ZnWSiN4 (P21, #4) / r²SCAN / crystal density: 6.23 g/cm3 / energy above the lowest-energy combination of other phases: 216 meV atom⁻¹ / E_coh: 5.29 eV/atom
Ni2FeOsO6 (R3, #146) / r²SCAN+U / site magnetic moment (max.): 3.86 Bohr magnetons / J_s: 0.23 T / ferromagnetic stabilization energy relative to the lowest competing magnetic order: -10 meV per magnetic atom